| Compound | Symmetry | System | Method | Result |
|---|---|---|---|---|
| magnesium arsenide | Ia-3, #206 | 300 K | r2SCAN meta-GGA | lattice thermal conductivity at a grain size of 100 nm 2.8 W/m-K |
| SrSO4 | P21/c | at 600 K | r2SCAN meta-GGA | lattice thermal conductivity at a grain size of 100 nm 1.2 W/m-K; thermal diffusivity of the lattice 0.46 mm²/s; heat-capacity-weighted anharmonic phonon linewidth as a percentage of frequency 4.5 |
| CuInO(PO4) | Pnma, #62 | 300 K | r2SCAN meta-GGA | lattice thermal conductivity at a grain size of 100 nm 3.1 W/m-K; heat-capacity-weighted anharmonic phonon linewidth as a percentage of frequency 2.1 |
| LaB2O4F | Pbca, #61 | 300 K | r2SCAN meta-GGA | lattice thermal conductivity at a grain size of 100 nm 2.5 W/m-K; heat-capacity-weighted anharmonic phonon linewidth as a percentage of frequency 3.5 |
| A-site-ordered perovskite YMn3Al4O12 | - | 300 K | r²SCAN+U | lattice thermal conductivity at a grain size of 100 nm 6.6 W/m-K; isochoric volumetric heat capacity 3.13 MJ/(m³ K); heat-capacity-weighted anharmonic phonon linewidth as a percentage of frequency 1.3; percentage ratio of third-order to harmonic forces under classical thermal sampling 11 |